First-principles data

## O₇Si₂W [No. 3]
r²SCAN+rVV10 results
E_form: -2.71 eV atom⁻¹

## ThNI [R-3m]
r²SCAN+rVV10 results
E_form: -1.96 eV atom⁻¹

## TiNbPt8 [R-3m]
DFT (r2SCAN) results
E_form: -0.66 eV atom⁻¹

## Au₉Mg [No. 164]
DFT (r2SCAN) results
E_form: -0.16 eV atom⁻¹

## La2Ru5B4 [Fmmm]
DFT (r2SCAN) results
E_form: -0.49 eV atom⁻¹

## B₅IMg₈N₁₀ [No. 74]
DFT (r2SCAN) results
E_form: -1.12 eV atom⁻¹

## In₃Pt₂ [No. 164]
DFT (r2SCAN) results
E_form: -0.60 eV atom⁻¹

## Bi₂Pd₂Pt₇Te₆ [No. 8]
r²SCAN+rVV10 results
E_form: -0.31 eV atom⁻¹

## 2H-tungsten diselenide
r²SCAN+rVV10 results
E_form: -0.61 eV atom⁻¹
experimental value: formation enthalpy -190.2 kJ/mol (298.15 K, third-law evaluation of vapour pressures at 1173-1423 K, uncertainty 10 kJ/mol, Knudsen effusion)

## BaLa₂Se₄ [No. 122]
DFT (r2SCAN) results
E_form: -2.36 eV atom⁻¹

## IrRu₃Zr₂ [No. 194]
DFT (r2SCAN) results
E_form: -0.52 eV atom⁻¹

## KNaO [P4/nmm]
r²SCAN+rVV10 results
E_form: -1.30 eV atom⁻¹

## HgN₂Ti [No. 194]
DFT (r2SCAN) results
E_form: -0.58 eV atom⁻¹

## PtTh [No. 63]
r²SCAN+rVV10 results
E_form: -1.27 eV atom⁻¹

## Mo₂Ni₁₅Sr₂ [No. 166]
DFT (r2SCAN) results
E_form: 0.02 eV atom⁻¹

## H₅MgRb₃ [No. 71]
DFT (r2SCAN) results
E_form: -0.29 eV atom⁻¹